Simulation summary

Formula  Case  Method  Remark  Result
a-In₂O₃  O atom (bonded to 3 In; to 4 In without the defect; 1.78 Å from the defect) at an O vacancy (charge +2; the missing O was bonded to 4 In; nearest metals In at 2.1 Å, In at 2.2 Å, In at 2.9 Å, In at 3.0 Å and In at 3.9 Å)  LAK on r2SCAN geometries  such values missed their lab check; a learned potential made the glass  ¹⁷O quadrupole coupling C_Q (eQV_zz/h) 5.34 MHz
amorphous In-Ga oxide (In:Ga = 2:1)  O atom (bonded to 4 In at 2.07 to 2.46 Å), defect-free, quenched sample 1  r2SCAN with semicore states  such values missed their lab check; a learned potential made the glass; the sign means little, as η is near 1  ¹⁷O quadrupole coupling C_Q (eQV_zz/h) -2.72 MHz
amorphous 3:1:2 indium-gallium-zinc oxide  O atom (bonded to 3 In; 1.72 Å from the defect) at interstitial H (charge +1; as a hydroxyl; nearest metals In at 2.4 Å, In at 2.6 Å, In at 2.8 Å, In at 2.9 Å and In at 3.4 Å)  LAK on r2SCAN geometries  such values missed their lab check; a learned potential made the glass  ¹⁷O quadrupole coupling C_Q (eQV_zz/h) 3.53 MHz
amorphous 1:3:2 indium-gallium-zinc oxide  O atom (bonded to 2 Ga and 1 Zn at 1.86 to 1.98 Å), defect-free, quenched sample 2  HSE06 on r2SCAN geometries  such values missed their lab check; a learned potential made the glass  ¹⁷O quadrupole coupling C_Q (eQV_zz/h) 5.96 MHz
amorphous 1:4:1 indium-gallium-zinc oxide  O atom (bonded to 1 In and 2 Ga; to 1 In and 3 Ga without the defect; 2.64 Å from the defect) at an O vacancy holding two H (charge +2; as one H on metal and a hydroxyl; the missing O was bonded to 3 Ga; nearest metals Ga at 1.8 Å, Ga at 2.4 Å, Ga at 2.8 Å, Ga at 2.9 Å and Ga at 3.1 Å)  LAK on r2SCAN geometries  such values missed their lab check; a learned potential made the glass  ¹⁷O quadrupole coupling C_Q (eQV_zz/h) 3.29 MHz
amorphous 5:1:3 indium-gallium-zinc oxide  O atom (bonded to 2 In and 2 Zn at 1.94 to 2.37 Å), defect-free, quenched sample 4  DFT-r2SCAN  such values missed their lab check; a learned potential made the glass  ¹⁷O quadrupole coupling C_Q (eQV_zz/h) 2.37 MHz; electric field gradient asymmetry parameter 0.61
amorphous InGaZnO₄ generated with a cooling rate of 270 K/ps  O atom (bonded to 1 In, 1 Ga and 1 Zn; 2.85 Å from the defect) at an O vacancy holding one H (charge -1; as H on metal; the missing O was bonded to 2 In and 2 Zn; nearest metals Zn at 1.9 Å, In at 2.0 Å, In at 2.5 Å, Zn at 2.8 Å and In at 3.5 Å)  HSE06 on r2SCAN geometries  such values missed their lab check; a learned potential made the glass; metals trap two of the electrons, and in HSE06 such forms are almost never as stable as charge +1; includes a lasting rearrangement of the glass  ¹⁷O quadrupole coupling C_Q (eQV_zz/h) 5.94 MHz
amorphous 2:1:1 indium-gallium-zinc oxide  O atom (bonded to 2 In and 1 Ga; 2.94 Å from the defect) at interstitial H (charge -1; as a hydroxyl; nearest metals Ga at 2.4 Å, In at 2.5 Å, In at 2.6 Å, Zn at 2.7 Å and In at 3.0 Å)  LAK on r2SCAN geometries  such values missed their lab check; a learned potential made the glass; it may ionize in a larger cell; metals trap two of the electrons, and in HSE06 such forms are almost never as stable as charge +1  ¹⁷O quadrupole coupling C_Q (eQV_zz/h) 4.38 MHz
amorphous 10:1:1 indium-gallium-zinc oxide  O atom (bonded to 3 In at 2.02 to 2.13 Å), defect-free, quenched sample 2  HSE06 on r2SCAN geometries  such values missed their lab check; a learned potential made the glass  ¹⁷O quadrupole coupling C_Q (eQV_zz/h) 4.83 MHz
amorphous 1:3:6 indium-gallium-zinc oxide  O atom (bonded to 1 In, 1 Ga and 1 Zn; 3.36 Å from the defect) at an O vacancy holding one H (charge -1; as H on metal; the missing O was bonded to 1 In, 2 Ga and 1 Zn; nearest metals Ga at 1.7 Å, Ga at 1.7 Å, Zn at 1.9 Å, In at 2.6 Å and Ga at 3.2 Å)  HSE06 on r2SCAN geometries  such values missed their lab check; a learned potential made the glass; metals trap two of the electrons, and in HSE06 such forms are almost never as stable as charge +1  ¹⁷O quadrupole coupling C_Q (eQV_zz/h) 5.49 MHz
amorphous In-Ga-Zn oxide (In:Ga:Zn = 4:2:3)  O atom (bonded to 2 In and 2 Zn; 3.50 Å from the defect) at an O vacancy (charge +2; the missing O was bonded to 2 In and 1 Zn; nearest metals Zn at 2.0 Å, In at 2.4 Å, In at 2.6 Å, In at 3.1 Å and Zn at 3.1 Å)  DFT-r2SCAN  such values missed their lab check; a learned potential made the glass  ¹⁷O quadrupole coupling C_Q (eQV_zz/h) 2.25 MHz; electric field gradient asymmetry parameter 0.72
amorphous GaZnO_x (Ga/Zn = 1/2)  O atom (bonded to 2 Ga and 2 Zn; 3.85 Å from the defect) at interstitial H (charge -1; as a hydroxyl; nearest metals Zn at 2.3 Å, Zn at 2.4 Å, Ga at 2.6 Å, Ga at 2.6 Å and Ga at 2.9 Å)  LAK on r2SCAN geometries  such values missed their lab check; a learned potential made the glass; metals trap two of the electrons, and in HSE06 such forms are almost never as stable as charge +1  ¹⁷O quadrupole coupling C_Q (eQV_zz/h) 1.98 MHz
amorphous 2:3:1 indium-gallium-zinc oxide  O atom (bonded to 1 In, 1 Ga and 2 Zn; 3.34 Å from the defect) at an O vacancy (charge 0; the missing O was bonded to 1 In and 3 Ga; nearest metals In at 1.8 Å, Ga at 2.0 Å, Ga at 2.3 Å, Ga at 2.3 Å and Zn at 3.5 Å)  LAK on r2SCAN geometries  such values missed their lab check; a learned potential made the glass; the sign means little, as η is near 1  ¹⁷O quadrupole coupling C_Q (eQV_zz/h) 3.42 MHz
amorphous 1:2:1 indium-gallium-zinc oxide  O atom (bonded to 1 In, 2 Ga and 1 Zn at 1.88 to 2.23 Å), defect-free, quenched sample 4  DFT-r2SCAN  such values missed their lab check; a learned potential made the glass  ¹⁷O quadrupole coupling C_Q (eQV_zz/h) 1.13 MHz; electric field gradient asymmetry parameter 0.79
amorphous 1:1:2 indium-gallium-zinc oxide  O atom (bonded to 1 In and 3 Zn; 3.09 Å from the defect) at an O vacancy holding two H (charge +2; as one H on metal and a hydroxyl; the missing O was bonded to 1 In and 3 Zn; nearest metals Zn at 2.0 Å, Zn at 2.0 Å, In at 2.1 Å, Zn at 2.4 Å and Zn at 3.6 Å)  LAK on r2SCAN geometries  such values missed their lab check; a learned potential made the glass  ¹⁷O quadrupole coupling C_Q (eQV_zz/h) 1.58 MHz
amorphous 4:1:1 indium-gallium-zinc oxide  O atom (bonded to 2 In and 1 Ga; 2.55 Å from the defect) at interstitial H (charge -1; as a hydroxyl; nearest metals Ga at 2.3 Å, In at 2.4 Å, In at 2.6 Å, Zn at 2.7 Å and In at 2.7 Å)  HSE06 on r2SCAN geometries  such values missed their lab check; a learned potential made the glass; metals trap two of the electrons, and in HSE06 such forms are almost never as stable as charge +1; the sign means little, as η is near 1  ¹⁷O quadrupole coupling C_Q (eQV_zz/h) 3.65 MHz